First-principles data

HgSnSe in Cmme, neutral Sn vacancy, 24-atom cell, from the pure elements; rev-vdW-DF2; formation energy: 1.17 eV
BeGaAlSe4 in I-4, neutral Al vacancy, 56-atom cell, from the pure elements; DFT-PBEsol; formation energy: 4.88 eV